| Formula | Space group | System | Functional | Result |
|---|---|---|---|---|
| Y2Ga2Se | R-3m, no. 166 | - | HSE06 | DOS near E_F (about ±0.2 eV) 0.172 states/eV per atom |
| CdZn2O3 | P3m1 | +0.75% biaxial strain in the (10-10) plane | BEEF-vdW | calculated VBM–CBM gap 0.00 eV |